* cubic indium antimonide (110) deposited on cubic silicon(111), coincidence cell 4: r2SCAN+rVV10 with HSE06 band edges valence band discontinuity ΔE_v (positive if higher in InSb) 0.0789 eV, conduction band discontinuity ΔE_c (positive if higher in InSb) -0.948 eV; vs experiment: the interface of Si with InSb: valence band offset = 0 eV (in size), conduction band offset = 0.94 eV (Si's edge is the higher, (110) face, amorphous Si on InSb(110), photoemission)
* monoclinic niobium diantimonide (10-1)/rhombohedral bismuth(01-12) junction: r2SCAN+rVV10 work of separation per unit area 0.578 J/m², minimum distance across the interface d_min 3.04 Å, work function difference (NbSb2 minus Bi) 0.853 eV
* F-43m BeS(110) on Fm-3m KBr(110), fit 3: r2SCAN+rVV10 with HSE06 band edges valence band discontinuity ΔE_v (positive if higher in BeS) 1.27 eV, conduction band discontinuity ΔE_c (positive if higher in BeS) -0.168 eV
* scheelite calcium tungstate (001) deposited on tetragonal Si3Ge(112) [diamond structure (110)]: r2SCAN+rVV10 with HSE06 band edges valence band discontinuity ΔE_v (positive if higher in CaWO4) -4.70 eV, conduction band discontinuity ΔE_c (positive if higher in CaWO4) 0.0597 eV